{"formula": "Ca3AgAl8", "sg": "R3m", "xc": "r²SCAN", "PDOS(E_F) of calcium 3d orbitals per eV per atom of Ca": 0.41, "PDOS(E_F) of silver 4d orbitals per eV per atom of Ag": 0.092, "PDOS(E_F) of aluminum 3p orbitals per eV per atom of Al": 0.39}
{"formula": "Ag15InGa4", "sg": "P4/mmm", "xc": "r²SCAN", "PDOS(E_F) of silver 4d orbitals per eV per atom of Ag": 0.052, "PDOS(E_F) of indium 5s orbitals per eV per atom of In": 0.11, "PDOS(E_F) of indium 5p orbitals per eV per atom of In": 0.52, "PDOS(E_F) of gallium 4s orbitals per eV per atom of Ga": 0.11, "PDOS(E_F) of gallium 4p orbitals per eV per atom of Ga": 0.60}